Task: estimate the r²SCAN result for tetragonal CoAuSn4 in P4/mmm.
Answer: density of states within about 0.4 eV of the Fermi level 0.473 states/eV per atom

Task: estimate the r²SCAN result for orthorhombic RuRh3Au4 in C222.
Answer: density of states within about 0.4 eV of the Fermi level 1.304 states/eV per atom, shear modulus (Hill average) 56.34 GPa, Young's modulus (Hill average) 155.4 GPa, highest zone-centre vibration of the computed cell 201.5 cm⁻¹, energy of mixing from RhAu and RuAu in the I41/amd structure 37.56 meV/atom and Poisson's ratio (Hill average) 0.379

Task: estimate the SOGGA result for La3CuGa2 in P4/mmm.
Answer: density of states within about 0.4 eV of the Fermi level 0.831 states/eV per atom

Q: What does r²SCAN give for pyrite-type PtSb2 (-0.75% biaxial strain in the (001) plane)?
A: The density of states within about 0.4 eV of the Fermi level is 0.133 states/eV per atom, the energy relative to the unstrained cell is 2.202 meV/atom and the mean in-plane stress, positive in tension is -2.114 GPa.

Q: What does r²SCAN give for Fe3N2 in I4/mmm (remark: not the ground state; doubtful: the cells may be in different spin or electronic states, so their differences needn't come from the stated change)?
A: The density of states within about 0.4 eV of the Fermi level is 0.873 states/eV per atom and the largest spin moment on one atom is 3.106 μB.

Q: What does HISS give for Zr3Sc3Ru2Au4 in I4/mmm?
A: The density of states within about 0.4 eV of the Fermi level is 0.411 states/eV per atom.

Q: What does WC give for PtPd2Tl in C2/m?
A: The density of states within about 0.4 eV of the Fermi level is 0.844 states/eV per atom.

Task: estimate the GGA-PBEsol result for monoclinic PdPtZn10 in C2/m.
Answer: density of states within about 0.4 eV of the Fermi level 0.243 states/eV per atom, highest zone-centre vibration of the computed cell 215.9 cm⁻¹ and energy of mixing from PdZn5 and PtZn5 in the Cmmm structure -0.061 meV/atom